We ran r²SCAN on a free-standing 1.03 nm thick (0001) film of Pd2Al3 (P-3m1) (10 atomic layers, both faces Al-terminated and cut 1.02 Å above the next Pd layer, 300 K, current along [11-20]) (remark: not checked against measurements) and found that its ballistic conductance per unit width at E − EF = -0.2 eV is 7.45 G₀/nm, its ballistic conductance per unit width at E − EF = -0.1 eV is 6.74 G₀/nm, its ballistic conductance per unit width at E − EF = +0.1 eV is 6.81 G₀/nm and its ballistic conductance per unit width at E − EF = +0.2 eV is 6.84 G₀/nm.

We ran PBEsol on HSE06 geometries on the (Cd_Ga–Mg_Ga) defect complex in cubic GaP (charge -1, spin 1/2, about Cs symmetry, nucleus: P with 2 Ga at 2.30 to 2.31 Å, 1 Mg at 2.49 Å and 1 Cd at 2.52 Å, with the most spin) (remark: the isotropic part lacks core polarization; in a test radical the isotropic part was over 25% off the all-electron value) and found that its A_iso(³¹P) is 45.5 MHz and its anisotropic part of the ³¹P hyperfine tensor, (A∥ − a_iso)/2 is 79.3 MHz.

When the gas-phase dissociative electron attachment e⁻ + PtHMe(cod) → PtMe(cod) + H⁻ (cod: 1,5-cyclooctadiene) is calculated with B2GP-PLYP-D3(BJ)//ωB97X-D3(BJ) (remark: not checked against measurements), the 0 K thermochemical threshold energy is 2.95 eV.

When gaseous CoO2 (name: cobalt dioxide) is calculated with G0W0@ωB97X-D3(BJ)//ωB97X-D3(BJ) (remark: not checked against measurements; a ground state's spin is unsure; spin-contaminated), the vertical ionization energy from occupied level 13 (counted from the HOMO, degenerate levels as one) is 15.4 eV, the vertical ionization energy from occupied level 14 (counted from the HOMO, degenerate levels as one) is 15.6 eV, the vertical ionization energy from occupied level 15 (counted from the HOMO, degenerate levels as one) is 16.0 eV, the vertical ionization energy from occupied level 16 (counted from the HOMO, degenerate levels as one) is 16.2 eV, the vertical ionization energy from occupied level 17 (counted from the HOMO, degenerate levels as one) is 27.8 eV and the vertical ionization energy from occupied level 18 (counted from the HOMO, degenerate levels as one) is 29.9 eV.

We ran r2SCAN+rVV10 on rev-vdW-DF2 geometries on an ordered monolayer of the phosphonic acid C6H6F9O3P (R-PO(OH)2 → RPO3H* + H*, R = 1H,1H,2H,2H-perfluorohexyl, H* on a surface anion) on clean rutile TiO2(110) (molecules packed at 2.61 per nm², 1 to a cell) (remark: not checked against measurements; sensitive to the slab's thickness) and found that its monolayer formation energy per molecule from the uncoated substrate and the vapor (negative values favorable) is -3.36 eV.

When the (Zr_Al–H_i) defect complex in wurtzite AlN (charge +1, spin 1/2, about Cs symmetry, nucleus: Al with 4 N at 1.88 to 1.90 Å, 3.92 Å from the atom with the most spin, mean of 2 alike) is calculated with r2SCAN on HSE06 geometries (remark: this charge is never the stable one; the sign means little, as η is near 1), the ²⁷Al quadrupolar coupling constant is 1.94 MHz.

When an intermediate of the gas-phase ligand exchange TaBr5 + BCl3 → TaBr4Cl + BBrCl2 (singlet, with both the old and the new bonds) is calculated with ωB97X-D3(BJ), the ΔS with respect to the free reactants at 298 K and 1 bar is -158.4 J/(mol K) and the Σq_Hirshfeld (atoms of reactant 1) is 0.15 e.

We ran r2SCAN+rVV10 on ML WS2 atop polar ML α-In2Se3 (√7×√7 on 2×2 cells, rotated by 19°, the polar layer strained to fit, the polar layer's dipole away from WS2, which lies on its sixfold side) (remark: not checked against measurements) and found that its valence-band maximum (VBM) energy of WS2 aligned to the vacuum beneath the polar layer is -4.855 eV, its CB offset of WS2 measured from the polar layer's CB edge is 1.619 eV and its conduction band edge Ec of WS2 with respect to the vacuum level beneath the polar layer is -2.890 eV.

We ran r2SCAN+rVV10 on the C54 TiSi2(001)/bilayer-graphene coincidence interface with Co at a substitutional Si site (one solute per 0.59 nm², 1:4 surface-cell ratio, relative rotation 0.1°, graphene under -2.8% and -3.4% strain, lattice constants a < b < c) (remark: not checked against measurements; an idealized interface, with no sites tried inside the graphene) and found that its ΔE_seg for the lowest-energy segregation site, bulk TiSi2 substitutional reference (negative = attractive) is -2.17 eV.

When an ordered monolayer of the carboxylic acid C8H8O2 (R-COOH → RCOO* + ½ H2, R = benzyl) on unmodified tungsten (110) (molecules packed at 4.72 per nm², 2 to a cell) is calculated with optB88-vdW on rev-vdW-DF2 geometries (remark: this kind of calculation missed its lab check; such changes were mostly too negative; noisy by about 0.05 eV; a carboxylate has bent over, and binds through its carbon too), the work function change upon coating is -1.41 eV.

We ran r2SCAN+rVV10 on the reaction Hf-O + H2S → Hf-SH + H-O of one molecule with one Hf-O bond in HfSiO4 (amorphous) (for one 1.97 Å Hf–O bond selected for low product energy, attacked Hf coordinated by 6 O, leaving O by 2 Hf, Hf–O–Hf angle 107°) (remark: a learned potential made the glass; other bonds change too) and found that its zero-point contribution to the precursor-state energy (referenced to the gas-phase molecule and pristine glass) is 0.09 eV.

When an O atom (bonded to 1 In and 2 Zn at 1.90 to 2.13 Å) in amorphous InZnO_x (In/Zn = 1/1) (pristine structure from quench run 6) is calculated with HSE06 on r2SCAN geometries (remark: such values missed their lab check; a learned potential made the glass), the ¹⁷O QCC (C_Q) is 2.09 MHz.